Bi1 Cr1 F1 O4 (space group No. 12) by r²SCAN -> number of electrons in occupied 2p states per O atom 4.7, band center ε_2p − E_VBM of occupied O states -2.26 eV, number of electrons in occupied 2p states per F atom 5.6, band center ε_2p − E_VBM of occupied F states -2.77 eV
Pt4Si (space group I4/m) by r²SCAN -> ε″ (interband, 3 eV) 10, ε″ (interband, 5 eV) 8.5